First-principles data

As measured, unstrained In1 Li1 Te2 (tetragonal, I-42d) has a density of 4.87 g/cm³. According to GGA-PBEsol, In1 Li1 Te2 in P3m1 (biaxially strained by +2.25% in the (0001) plane) has a cell parameter a of 4.609 Å, a cell length c of 7.147 Å, a crystal density of 4.761 g cm⁻³, a mean nearest-neighbor separation of 2.739 Å, a shortest Te–neighbor distance in the first coordination shell of 2.681 Å and a distance from tellurium to the furthest atom in its first coordination sphere of 2.929 Å.